| Crystal | Case | Functional | Remark | Result |
|---|---|---|---|---|
| amorphous HfO2 with 6.7×10¹⁴ OH/cm² | reaction toluidine → toluidine* (which only swaps a proton with the surface; toluidine = p-toluidine), cell footprint 1.19 nm² | rev-vdW-DF2//r2SCAN+rVV10 | r2SCAN+rVV10 missed its lab check on barriers; one patch of a glass that a learned potential made; the step only swaps a proton, and leaves the molecule whole | transition-state energy relative to the adsorbed state 1.18 eV; transition-state energy relative to the separated reactants -0.12 eV |
| interstitial F at the coincidence interface of Si-terminated NiSi2(111) with Ti-terminated TiN(111) | one solute atom per 0.88 nm², matched at 7:12 surface cells, rotated by 10.9°, TiN strained by -2.8% and -2.8% | PBEsol | the same calculation in r2SCAN missed its lab check; an idealized interface, with no sites tried inside the TiN; the conductor would break within itself first | Δ(2γ_int) per solute atom in the Rice-Wang model, solute on the TiN fracture surface (negative = embrittling) -2.55 eV |